Simulation summary

compound  symmetry  functional  volume in a learned potential, at its own relaxed structure [Å³ per atom]  formation energy in a learned potential, at its own relaxed structures [eV per atom]  energy above rivals in a learned potential, at its own relaxed structures [meV per atom]
aluminum carbide (Al4C)  R-3m  the learned potential PET-MAD, at its own relaxed structure and not DFT's  13.88  0.036  131